Simulation summary

Calculations on Si₃CO₈ [C2] with DFT-HSE06 yield a volume per atom of 14 Å³/atom.